Calculated properties

XeF2 on Si(111) terminated by one Cl atom per surface Si atom, non-dissociative adsorption, θ = 0.87 nm⁻² | r2SCAN+rVV10 (remark: at best metastable, as a reacted form is lower in r2SCAN+rVV10) | minimum non-bonding separation of adsorbate Xe from surface Cl 3.73 Å | largest adsorption-induced change in Xe-F bond length 0.003 Å